formula; space group; experimental value; method; result
Ag2BaSiSe4; I222, no. 23; Ag2BaSiSe4 (tetragonal, I-42m): density = 5.631 g/cm³ (calculated from X-ray cell); DFT-r2SCAN; "crystallographic density D_x 5.46 g cm⁻³; energy above the convex hull of competing phases -17 meV/atom; atomization energy per atom 3.75 eV per atom"
La3As2Te; C2/m, no. 12; -; DFT-r2SCAN; "crystallographic density D_x 6.16 g cm⁻³; energy above the convex hull of competing phases 8 meV/atom; atomization energy per atom 5.19 eV per atom; electronic DOS g(E_F) 0.35 per eV per atom"
Sr2ZnS3; Pnma; -; DFT-r2SCAN; "crystallographic density D_x 3.94 g cm⁻³; energy above the convex hull of competing phases 36 meV/atom; atomization energy per atom 4.24 eV per atom"
AgBSeS; Cc; -; DFT-r2SCAN; "crystallographic density D_x 5.45 g cm⁻³; energy above the convex hull of competing phases 75 meV/atom; atomization energy per atom 3.86 eV per atom"
Nb2Pm3N6; I4/mmm, no. 139; -; DFT-r2SCAN; "crystallographic density D_x 7.37 g cm⁻³; energy above the convex hull of competing phases -12 meV/atom; electronic DOS g(E_F) 0.13 per eV per atom"
HfTe4; P4/mcc, no. 124; -; rev-vdW-DF2; "crystallographic density D_x 7.41 g cm⁻³; energy above the convex hull of competing phases 7 meV/atom; electronic DOS g(E_F) 0.25 per eV per atom"
Hf2Ge; I4/mcm, no. 140; -; DFT-r2SCAN; "crystallographic density D_x 12.43 g cm⁻³; energy above the convex hull of competing phases -54 meV/atom; atomization energy per atom 6.31 eV per atom; electronic DOS g(E_F) 0.37 per eV per atom"
GaZn3Ba4; Pmm2, no. 25; -; DFT-r2SCAN; "crystallographic density D_x 4.89 g cm⁻³; energy above the convex hull of competing phases 3 meV/atom; atomization energy per atom 2.19 eV per atom; electronic DOS g(E_F) 0.65 per eV per atom"